Calculations on GaAlAsSb (No. 25) with r²SCAN yield an atomic volume of 26 A^3/atom.

With MACE-MPA-0 (machine-learned potential), we obtain for ordered Al0.8Ga0.2 (No. 87) an elastic constant C44 of 23.42 GPa, a VRH Poisson's ratio of 0.370, a longitudinal wave velocity of the polycrystalline aggregate of 5.461 km/s, a polycrystalline shear wave velocity of 2.482 km/s and a Debye temperature from elastic wave velocities of 326.2 K.

With PBEsol, we obtain for ZnSiN2 (No. 166) (uniaxially strained by +0.8% along [0001]) (remark: doubtful) a lattice contribution to the c-axis thermal conductivity at room temperature of 4.704 W m-1 K-1.

Calculations on Sr2MnZnO2Se2 (No. 8) with PBEsol yield a maximum spin magnetic moment on a single atom of 3.578 Bohr magnetons.

Calculations on scandium rhodium nickel boride (ScRh2NiB) (No. 123) with PET-OMat-S (machine-learned potential) (remark: without LO-TO splitting) yield an ω_max(Γ) of 605 1/cm.

With PET-OMat-S (machine-learned potential), we obtain for calcium yttrium nickel arsenide (CaYNi2As2) (No. 164) an atomic volume of 19 A^3/atom.

Calculations on rubidium silver fluoride (RbAgF2) (No. 166) with PBEsol yield a lowest Γ-point phonon frequency excluding acoustic modes (imaginary reported as negative) of 74.35 1/cm, a one-third of the trace of the high-frequency dielectric tensor of 2.396, a directionally averaged long-wavelength refractive index of 1.548 and an extraordinary minus ordinary refractive index of -0.022.

With PET-OMat-S (machine-learned potential), we obtain for Ca2Mn2Rh2AsP3 (C2) a formation energy of -0.8 eV/atom.

With PBEsol, we obtain for Ca2MgAl2Se6 (P1) a Debye temperature from elastic wave velocities of 192.1 K.

With PBEsol, we obtain for Li3PSe3S (No. 8) a formation energy of -0.8 eV/atom.

With LDA, we obtain for LaYPt2B2N2 (No. 99) a computed Eg of 0.0 eV.

With PET-OMat-S (machine-learned potential), we obtain for intermetallic Ti3Co2Cu (No. 164) a Voigt–Reuss–Hill shear modulus of 39.06 GPa, a modulus of elasticity (Hill average) of 107.8 GPa, an elastic constant C11 of 210.6 GPa, an elastic constant C12 of 133.7 GPa, an elastic constant C13 of 111.8 GPa and an elastic constant C33 of 216.3 GPa.

Calculations on strontium rhenium fluoride (SrReF6) (No. 148) with HSE06 yield a computed Eg of 4.1 eV.

Calculations on BaBiO2I (I4mm) with evGW0@r2SCAN yield a computed Eg of 3.0 eV.

With PET-OMAD-S (machine-learned potential), we obtain for AuAl (Pm-3m) (on the lattice of PdAl) (remark: without LO-TO splitting) an ω_max(Γ) of 248 1/cm.

With HSE06, we obtain for Pt4BP (P4/mmm) (remark: doubtful: it includes the strain energy of another functional's geometry) a formation energy of -0.3 eV/atom.

Calculations on barium monoferrite (BaFe2S4) with HSE06 (remark: without LO-TO splitting) yield an ω_max(Γ) of 398 1/cm.

Calculations on yttrium molybdenum oxide (Y6MoO12) (No. 148) with PET-MAD-S 1.6 (machine-learned potential) yield a Voigt–Reuss–Hill shear modulus of 68.93 GPa, a modulus of elasticity (Hill average) of 178.9 GPa, an elastic constant C11 of 232.6 GPa, an elastic constant C12 of 118.0 GPa, an elastic constant C13 of 92.10 GPa and an elastic constant C33 of 258.4 GPa.

With PBEsol, we obtain for YInN2 (Pmn21) (remark: doubtful) a one-third of the trace of the high-frequency dielectric tensor of 7.177 and a directionally averaged long-wavelength refractive index of 2.679.

With r²SCAN, we obtain for iron aluminum silicide (Fe2AlSi) (No. 123) (remark: without LO-TO splitting) an ω_max(Γ) of 383 1/cm.

Calculations on CsCl-type PdAl (under +3.38% shear between [110] and [001]) with AM05 yield a lowest Γ-point phonon frequency excluding acoustic modes (imaginary reported as negative) of 222.5 1/cm.

Calculations on alpha-WC with r²SCAN yield a lattice parameter a of 2.912 Å, a lattice parameter c of 2.836 Å, a volumetric mass density of 15.62 g/cm^3, an avg. NN distance rNN of 2.199 Å, a distance from carbon to the closest atom in its first coordination shell of 2.199 Å and a d_max from C to its first coordination shell of 2.199 Å. Measurements on it find a = 2.9, c = 2.8 Å (hexagonal) and a density of 15630 kg/m³ (hexagonal).

Calculations on NaMoAl2F6 (Fm-3m) with HSE06 yield a maximum spin magnetic moment on a single atom of 1.969 Bohr magnetons.

Calculations on sodium potassium tantalum sulfide (NaKTa2S4) (No. 164) with PBEsol yield an atomic volume of 18 A^3/atom.